Simulation summary

With Boltzmann equation in PET-MAD, on a structure that the potential relaxed and DFT didn't, we obtain for the calcium lutetium oxide CaLu2O4 [Fd-3m] (temperature: 300) a κC/(κP + κC) at 300 K (phonon BTE, ML potential) of 3.45 %, a relative weight of the four-phonon channel in the scattering of phonons that carry heat, from MLIP-based Boltzmann transport at 300 K of 4.4 %, a mean free path above which phonons carry half of the heat at 300 K (Boltzmann transport, machine-learned potential) of 149.6 nm, a BTE-calculated a-axis lattice thermal conductivity κL at T = 300 K using a machine learning potential (MLP) of 13.34 W m⁻¹ K⁻¹, a lattice thermal conductivity κb at 300 K from BTE calculations with an ML potential of 13.34 W m⁻¹ K⁻¹ and a c-axis κ_lat at 300 K from Boltzmann transport with a machine-learned force field of 13.34 W m⁻¹ K⁻¹. With Boltzmann equation in PET-OMat, on a structure that the potential relaxed and DFT didn't, we obtain for the holmium sulfide HoS2 [P-1] (temperature: 300) a κC/(κP + κC) at 300 K (phonon BTE, ML potential) of 3.15 %, a relative weight of the four-phonon channel in the scattering of phonons that carry heat, from MLIP-based Boltzmann transport at 300 K of 9.2 %, a mean free path above which phonons carry half of the heat at 300 K (Boltzmann transport, machine-learned potential) of 25.8 nm, a BTE-calculated a-axis lattice thermal conductivity κL at T = 300 K using a machine learning potential (MLP) of 3.40 W m⁻¹ K⁻¹, a lattice thermal conductivity κb at 300 K from BTE calculations with an ML potential of 3.97 W m⁻¹ K⁻¹ and a c-axis κ_lat at 300 K from Boltzmann transport with a machine-learned force field of 2.89 W m⁻¹ K⁻¹. With Boltzmann equation in PET-MAD, on a structure that the potential relaxed and DFT didn't, we obtain for the zinc aluminum oxide ZnAl10O16 [R3m] (temperature: 300, grain: 20) a κC/(κP + κC) at 300 K (phonon BTE, ML potential) of 4.01 %, a relative weight of the four-phonon channel in the scattering of phonons that carry heat, from MLIP-based Boltzmann transport at 300 K of 2.2 %, a mean free path above which phonons carry half of the heat at 300 K (Boltzmann transport, machine-learned potential) of 106.0 nm, a BTE-calculated a-axis lattice thermal conductivity κL at T = 300 K using a machine learning potential (MLP) of 20.95 W m⁻¹ K⁻¹, a lattice thermal conductivity κb at 300 K from BTE calculations with an ML potential of 20.95 W m⁻¹ K⁻¹ and a c-axis κ_lat at 300 K from Boltzmann transport with a machine-learned force field of 15.46 W m⁻¹ K⁻¹. With Boltzmann equation in PET-MAD, on a structure that the potential relaxed and DFT didn't, we obtain for MgGeTeO6 [P321] (temperature: 300) a κC/(κP + κC) at 300 K (phonon BTE, ML potential) of 4.82 %, a relative weight of the four-phonon channel in the scattering of phonons that carry heat, from MLIP-based Boltzmann transport at 300 K of 1.6 %, a mean free path above which phonons carry half of the heat at 300 K (Boltzmann transport, machine-learned potential) of 76.3 nm, a BTE-calculated a-axis lattice thermal conductivity κL at T = 300 K using a machine learning potential (MLP) of 11.57 W m⁻¹ K⁻¹, a lattice thermal conductivity κb at 300 K from BTE calculations with an ML potential of 11.57 W m⁻¹ K⁻¹ and a c-axis κ_lat at 300 K from Boltzmann transport with a machine-learned force field of 14.46 W m⁻¹ K⁻¹. With Boltzmann equation in PET-MAD, on a structure that the potential relaxed and DFT didn't, we obtain for the lithium zinc gallium oxide LiZn2GaO4 [I-42m] (temperature: 300) a κC/(κP + κC) at 300 K (phonon BTE, ML potential) of 0.69 %, a relative weight of the four-phonon channel in the scattering of phonons that carry heat, from MLIP-based Boltzmann transport at 300 K of 7.3 %, a mean free path above which phonons carry half of the heat at 300 K (Boltzmann transport, machine-learned potential) of 101.9 nm, a BTE-calculated a-axis lattice thermal conductivity κL at T = 300 K using a machine learning potential (MLP) of 22.90 W m⁻¹ K⁻¹, a lattice thermal conductivity κb at 300 K from BTE calculations with an ML potential of 22.90 W m⁻¹ K⁻¹ and a c-axis κ_lat at 300 K from Boltzmann transport with a machine-learned force field of 25.73 W m⁻¹ K⁻¹. Calculations on TlMg4V3O12 [I-42d] (temperature: 300) with Boltzmann equation in PET-MAD, on a structure that the potential relaxed and DFT didn't yield a κC/(κP + κC) at 300 K (phonon BTE, ML potential) of 37.09 %, a relative weight of the four-phonon channel in the scattering of phonons that carry heat, from MLIP-based Boltzmann transport at 300 K of 3.9 %, a mean free path above which phonons carry half of the heat at 300 K (Boltzmann transport, machine-learned potential) of 26.6 nm, a BTE-calculated a-axis lattice thermal conductivity κL at T = 300 K using a machine learning potential (MLP) of 2.11 W m⁻¹ K⁻¹, a lattice thermal conductivity κb at 300 K from BTE calculations with an ML potential of 2.11 W m⁻¹ K⁻¹ and a c-axis κ_lat at 300 K from Boltzmann transport with a machine-learned force field of 1.57 W m⁻¹ K⁻¹. Calculations on the calcium rhodium oxide CaRh2O4 [Fd-3m] (temperature: 300) with Boltzmann equation in PET-MAD, on a structure that the potential relaxed and DFT didn't yield a κC/(κP + κC) at 300 K (phonon BTE, ML potential) of 4.66 %, a relative weight of the four-phonon channel in the scattering of phonons that carry heat, from MLIP-based Boltzmann transport at 300 K of 2.7 %, a mean free path above which phonons carry half of the heat at 300 K (Boltzmann transport, machine-learned potential) of 62.5 nm, a BTE-calculated a-axis lattice thermal conductivity κL at T = 300 K using a machine learning potential (MLP) of 17.95 W m⁻¹ K⁻¹, a lattice thermal conductivity κb at 300 K from BTE calculations with an ML potential of 17.95 W m⁻¹ K⁻¹ and a c-axis κ_lat at 300 K from Boltzmann transport with a machine-learned force field of 17.95 W m⁻¹ K⁻¹. With Boltzmann equation in PET-MAD, on a structure that the potential relaxed and DFT didn't, we obtain for the magnesium beryllium sulfide Mg3BeS4 [I-42m] (temperature: 300) a κC/(κP + κC) at 300 K (phonon BTE, ML potential) of 0.81 %, a relative weight of the four-phonon channel in the scattering of phonons that carry heat, from MLIP-based Boltzmann transport at 300 K of 7.9 %, a mean free path above which phonons carry half of the heat at 300 K (Boltzmann transport, machine-learned potential) of 99.9 nm, a BTE-calculated a-axis lattice thermal conductivity κL at T = 300 K using a machine learning potential (MLP) of 27.97 W m⁻¹ K⁻¹, a lattice thermal conductivity κb at 300 K from BTE calculations with an ML potential of 27.97 W m⁻¹ K⁻¹ and a c-axis κ_lat at 300 K from Boltzmann transport with a machine-learned force field of 25.90 W m⁻¹ K⁻¹.